Formula  Functional  Remark  Bulk electronic dielectric constant of the film material normal to the interface
cubic SrTiO3 (100) (distorted by relaxation) on orthorhombic SrRuO3 (010)  r²SCAN+rVV10  this method missed its lab check  5.65